Computed values

| Formula | Case | Functional | Remark | Result |
|---|---|---|---|---|
| Rh(CH2CHCHCH2)(ads) → Rh(ads) + CH2CHCHCH2(ads) on Rh(100) | - | r²SCAN+rVV10//rev-vdW-DF2 | the same calculation in rev-vdW-DF2 missed its lab check | activation barrier relative to the adsorbed reactant 0.25 eV |
| dissociation of adsorbed CH3OH into adsorbed CH3O and H on Mo(110) at an EtCp precoverage of 2.3 nm⁻² | surface cell area 1.75 nm² | rev-vdW-DF2 | this method missed its lab check on clean surfaces' barriers | activation barrier relative to the adsorbed reactant 0.38 eV; reverse barrier referenced to the products adsorbed separately 1.87 eV; transition-state energy referenced to the vapor-phase reactant -0.10 eV |
| reaction Ru(hfac)2(CO)2* → Ru(hfac)2(CO)* + CO* on Ru(0001) precovered with 13.2 Al per nm² | 1.59 nm² cell, hfac: hexafluoroacetylacetonate | RPBE//rev-vdW-DF2 | the surface itself rearranges; an adsorbed state may be short-lived; the search may have missed a lower arrangement of the layer | activation barrier relative to the adsorbed reactant 0.40 eV |
| (CH3)2NNH2* → N(CH3)2* + NH2* on the Ir(111) surface with 1.9 (EtCp) nm⁻² preadsorbed | surface cell area 1.61 nm² | r²SCAN+rVV10//rev-vdW-DF2 | the same calculation in rev-vdW-DF2 missed its lab check on clean surfaces' barriers | activation barrier relative to the adsorbed reactant 0.19 eV |